Computed values

Calculations on NiAl (Pm-3m) (under a constant hydrostatic tension of 2 GPa, in tension along [100], other stresses relaxed, stress and strain counted from the hydrostatic state) with r²SCAN (remark: not checked against measurements; approximate; only a few wavevectors were tested) yield a σ_true at first loss of stability (elastic instability) of 29.6 GPa and a critical engineering tensile strain ε_c for the first lattice instability of 38.1 %.

With r²SCAN, we obtain for rhombohedral TaLiO3 (R3c, #161) (LiNbO3-type structure, in biaxial tension in (0001), equal strains in the plane, free along its normal) (remark: not checked against measurements; approximate; only a few wavevectors were tested) a σ_true at first loss of stability (elastic instability) of 11.0 GPa and an in-plane equibiaxial strain ΔL/L_0 at which the lattice first becomes unstable of 6.2 %.